A surface Mo atom (bonded to O, H and 10 Mo; 1.1 Å below the adsorbate-free surface's top heavy atom) beside intact adsorbed B2H6 on Mo(110) slab with a p(2×1) array of O adatoms in threefold-coordinated hollows (½ monolayer) (0.89 nm⁻² coverage) was studied in r2SCAN on r2SCAN+rVV10 geometries (remark: at best metastable, as a reacted form is lower), where its Bader charge of Mo (ground state) equals 0.41 e and its Bader charge of Mo (with the core hole, counting its charge) equals -0.02 e.